When an extra Cr atom in amorphous Si3N4 (Fermi level at mid-gap) is calculated with PBEsol on r2SCAN geometries (remark: not checked against measurements; a learned potential made the glass; no lower charge was tried; the guest binds to a flaw of the glass in some cells), the most stable charge state is 0.00 e.